Calculated properties

| compound | symmetry | case | functional | remark | result |
|---|---|---|---|---|---|
| Ir | Fm-3m | free-standing 1.35 nm thick (100) film, 7 atomic layers, 300 K, current along [011] | RPBE on rescaled r²SCAN geometries | not checked against measurements | ballistic conductance per width G/W at -0.2 eV relative to the Fermi level 30.7 G₀/nm; ballistic conductance per width G/W at -0.1 eV relative to the Fermi level 30.1 G₀/nm; ballistic conductance per width G/W at +0.1 eV relative to the Fermi level 29.8 G₀/nm; ballistic conductance per width G/W at +0.2 eV relative to the Fermi level 30.4 G₀/nm |
| tetragonal MoSi2 | I4/mmm, tetragonal | substrate-free layer, 0.59 nm thick, parallel to the (101) plane, 6 atomic layers, both faces Si-terminated and cut 0.99 Å above the next Mo layer, 300 K, current along [010] | DFT-r2SCAN | not checked against measurements | width-normalized ballistic conductance 4.98 G₀/nm; conductance per unit cross-section in the ballistic limit 0.651 ×10¹⁵ S/m²; ballistic conductance per unit area relative to bulk 6.01; relative conductivity σ/σ_bulk (constant-τ approximation, same τ for both) 4.38 |
| cubic NiAl | Pm-3m, cubic | substrate-free layer, 1.42 nm thick, parallel to the (110) plane, 7 atomic layers, 300 K, current along [1-10] | PBEsol on rescaled r²SCAN geometries | not checked against measurements | ballistic conductance per width G/W at -0.2 eV relative to the Fermi level 15.4 G₀/nm; ballistic conductance per width G/W at -0.1 eV relative to the Fermi level 15.8 G₀/nm; ballistic conductance per width G/W at +0.1 eV relative to the Fermi level 17.7 G₀/nm; ballistic conductance per width G/W at +0.2 eV relative to the Fermi level 17.8 G₀/nm |
| cubic Cu | Fm-3m, cubic | substrate-free layer, 3.1 nm thick, parallel to the (111) plane, 15 atomic layers, 300 K, current along [1-21] | DFT-r2SCAN | not checked against measurements | width-normalized ballistic conductance 43.4 G₀/nm; conductance per unit cross-section in the ballistic limit 1.09 ×10¹⁵ S/m²; ballistic conductance per unit area relative to bulk 0.963; relative conductivity σ/σ_bulk (constant-τ approximation, same τ for both) 0.935 |
| hexagonal WC | P-6m2, hexagonal | substrate-free layer, 0.99 nm thick, parallel to the (0001) plane, 7 atomic layers, both faces W-terminated, 300 K, current along [11-20] | RPBE on rescaled r²SCAN geometries | not checked against measurements | width-normalized ballistic conductance 6.27 G₀/nm; conductance per unit cross-section in the ballistic limit 0.485 ×10¹⁵ S/m²; ballistic conductance per unit area relative to bulk 1.76; relative conductivity σ/σ_bulk (constant-τ approximation, same τ for both) 1.75 |
| cubic TiN | Fm-3m, cubic | substrate-free layer, 0.61 nm thick, parallel to the (111) plane, 5 atomic layers, both faces Ti-terminated, 300 K, current along [1-21] | RPBE on rescaled r²SCAN geometries | not checked against measurements | width-normalized ballistic conductance 5.32 G₀/nm; conductance per unit cross-section in the ballistic limit 0.668 ×10¹⁵ S/m²; ballistic conductance per unit area relative to bulk 0.532; relative conductivity σ/σ_bulk (constant-τ approximation, same τ for both) 0.222; G↑/(G↑ + G↓) in the ballistic limit (↑ = majority spin) 25 % |
| PtSi | Pnma | free-standing 0.18 nm thick (010) film, 1 atomic layer, 300 K, current along [001] | PBEsol on rescaled r²SCAN geometries | not checked against measurements; as cut, the layer is separate chains rather than a bonded sheet; partly reconstructed from the ideal cut; very sensitive to the Fermi level | width-normalized ballistic conductance 0.897 G₀/nm; conductance per unit cross-section in the ballistic limit 0.386 ×10¹⁵ S/m²; ballistic conductance per unit area relative to bulk 0.971; relative conductivity σ/σ_bulk (constant-τ approximation, same τ for both) 0.381 |
| cubic CoSi2 | Fm-3m, cubic | substrate-free layer, 0.61 nm thick, parallel to the (111) plane, 6 atomic layers, both faces Si-terminated and cut 0.77 Å above the next Co layer, 300 K, current along [10-1] | DFT-r2SCAN | not checked against measurements | ballistic conductance per width G/W at -0.2 eV relative to the Fermi level 10.1 G₀/nm; ballistic conductance per width G/W at -0.1 eV relative to the Fermi level 9.38 G₀/nm; ballistic conductance per width G/W at +0.1 eV relative to the Fermi level 7.43 G₀/nm; ballistic conductance per width G/W at +0.2 eV relative to the Fermi level 6.40 G₀/nm |
| cubic Mo | Im-3m, cubic | substrate-free layer, 1.78 nm thick, parallel to the (110) plane, 8 atomic layers, 300 K, current along [001] | RPBE on rescaled r²SCAN geometries | not checked against measurements | ballistic conductance per width G/W at -0.2 eV relative to the Fermi level 30.6 G₀/nm; ballistic conductance per width G/W at -0.1 eV relative to the Fermi level 30.7 G₀/nm; ballistic conductance per width G/W at +0.1 eV relative to the Fermi level 31.6 G₀/nm; ballistic conductance per width G/W at +0.2 eV relative to the Fermi level 33.1 G₀/nm |
| PtAl | P213 | free-standing 2.19 nm thick (100) film, 18 atomic layers, both faces Al/Pt-terminated and cut 0.92 Å above the next Al/Pt layer, 300 K, current along the more conductive in-plane <100> axis | RPBE on rescaled r²SCAN geometries | not checked against measurements | width-normalized ballistic conductance 5.89 G₀/nm; conductance per unit cross-section in the ballistic limit 0.205 ×10¹⁵ S/m²; ballistic conductance per unit area relative to bulk 0.885; relative conductivity σ/σ_bulk (constant-τ approximation, same τ for both) 0.931 |
| hexagonal Ru | P63/mmc, hexagonal | substrate-free layer, 0.7 nm thick, parallel to the (10-10) plane, 6 atomic layers, both faces Ru-terminated and cut 0.78 Å above the next layer, with 8.7 Cl atoms/nm² adsorbed in an ordered layer on the top face, 300 K, current along [1-210] | RPBE on rescaled r²SCAN geometries | not checked against measurements; functionals differ widely on its moments; the adsorbed atoms are so close that they probably repel and overlap | ballistic conductance per width G/W at -0.2 eV relative to the Fermi level 12.5 G₀/nm; ballistic conductance per width G/W at -0.1 eV relative to the Fermi level 13.3 G₀/nm; ballistic conductance per width G/W at +0.1 eV relative to the Fermi level 11.6 G₀/nm; ballistic conductance per width G/W at +0.2 eV relative to the Fermi level 10.8 G₀/nm |
| cubic Nb | Im-3m, cubic | substrate-free layer, 0.48 nm thick, parallel to the (111) plane, 5 atomic layers, 300 K, current along [10-1] | RPBE on rescaled r²SCAN geometries | not checked against measurements | width-normalized ballistic conductance 3.95 G₀/nm; conductance per unit cross-section in the ballistic limit 0.635 ×10¹⁵ S/m²; ballistic conductance per unit area relative to bulk 0.346; relative conductivity σ/σ_bulk (constant-τ approximation, same τ for both) 0.199 |